First-principles data

[DFT-r2SCAN] La-doped Σ3 (111)[1-10] symmetric tilt grain boundary of fcc Cu, substituting for Cu 2.1 Å from the boundary plane, one solute atom per 0.66 nm² (remark: this method missed its lab check): ΔE_seg (bulk Cu substitutional reference, negative = exothermic segregation) = 0.16 eV